Simulation summary

Q: What does a dielectric-dependent hybrid + SOC give for β-Al1.5Ga0.5O3/β-Al0.5Ga1.5O3 on β-Al1.5Ga0.5O3(−201) (remark: this method failed a lab check: barrier for holes)?
A: The valence band step from the second layer to the first layer is -0.337 eV.

Task: estimate the a dielectric-dependent hybrid + SOC result for the Ca0.5Sr0.5TiO3/AgNbO3 heterojunction on AgNbO3(001).
Answer: valence band step from the second layer to the first layer -0.661 eV, computed band gap Eg of the first layer 3.63 eV and computed band gap Eg of the second layer 2.26 eV

Q: What does HSE06 + SOC give for the Ge/Ga0.1875Al0.8125As heterojunction on Ge(110)?
A: The valence band step from the second layer to the first layer is 1.13 eV, the computed band gap Eg of the first layer is 0.716 eV and the computed band gap Eg of the second layer is 1.96 eV.

Task: estimate the a dielectric-dependent hybrid + SOC result for the PbTi0.5Sn0.5O3/Na0.5K0.5SbO3 heterojunction on Na0.5K0.5SbO3(001).
Answer: valence band step from the second layer to the first layer 1.54 eV, computed band gap Eg of the first layer 3.05 eV and computed band gap Eg of the second layer 2.58 eV